Computed values

- NaLaZr2O6 in R3, -2.25% uniaxial strain along [1-100]: sX-LDA calculated direct gap E_g,dir 5.481 eV
- InSnS3 in C2/m: HSE06+D3(BJ) calculated direct gap E_g,dir 1.711 eV
- Ag2Cu2AlInGa2Se4Te4 in C2, +2% biaxial strain in the (100) plane: TPSSh calculated direct gap E_g,dir 0.942 eV
- MgPb3Sn2S6 in P3m1, -1.5% biaxial strain in the (0001) plane: PBE0 (remark: doubtful: the step to a band edge, which was taken from another method's bands, may not hold here) calculated direct gap E_g,dir 1.031 eV
- carbon diselenide in R-3m: HSE06+D3 calculated direct gap E_g,dir 3.405 eV, directionally averaged hole effective mass (harmonic mean) 0.966 mₑ, c11 4.88 GPa, c12 4.07 GPa, c13 0.60 GPa, c33 8.37 GPa
- SnHgSe2 in I-42d: GW (G0W0@HSE06) calculated direct gap E_g,dir 1.466 eV
- K2Ga2IBr5 in P1: r²SCAN calculated direct gap E_g,dir 1.834 eV
- ZrTiTe4 in Cmc21, at 1.5 GPa: HSE06 calculated direct gap E_g,dir 0.298 eV
- Rb2SrCaAsP in Pm, +3% uniaxial strain along [100], other dimensions held: HSE06 calculated direct gap E_g,dir 1.858 eV, directionally averaged hole effective mass (harmonic mean) 1.213 mₑ, strain energy 3.253 meV atom⁻¹, uniaxial stress (tension positive) 0.982 GPa
- NaLiRaSnSe4 in I-4, -2.4% biaxial strain in the (001) plane, other dimensions held: PBEsol calculated direct gap E_g,dir 1.908 eV
- LiLu2NbO6 in P21/c: optB88-vdW calculated direct gap E_g,dir 3.699 eV
- Rb2ScSbTe4 in P2/m: PBEsol calculated direct gap E_g,dir 1.167 eV
- C4H4N8O2 in P21/c, at 3 GPa: LDA calculated direct gap E_g,dir 2.134 eV
- NaMnPO5 in P-1: evGW@r2SCAN calculated direct gap E_g,dir 3.413 eV
- strontium zirconium selenide in Pnma, -0.5% uniaxial strain along [001]: HSE12s calculated direct gap E_g,dir 0.880 eV
- SrSnSe2 in Pmc21: WC (remark: doubtful: the gap is so narrow that the bands may be crossed or inverted) calculated direct gap E_g,dir 0.115 eV